{"compound": "LaNiGa2", "space_group": "Cmmm", "system": "+2.25% biaxial strain in the (001) plane, other dimensions held", "method": "LDA", "calculated VBM–CBM gap [eV]": 0.00}
{"compound": "NaCl-type sodium bromide", "system": "pressurized to 3 GPa", "method": "PBEsol", "calculated VBM–CBM gap [eV]": 4.41, "experiment": "NaBr (Fm-3m) at ambient pressure: band gap 7.4 eV"}
{"compound": "HfZrO4", "space_group": "P-4m2", "system": "+2% biaxial strain in the (001) plane", "method": "HSE06@PBE", "calculated Eg^dir [eV]": 5.984}
{"compound": "Na3ClI2", "space_group": "P-3m1", "system": "-1.5% (0001) biaxial strain", "method": "LDA", "calculated VBM–CBM gap [eV]": 2.90}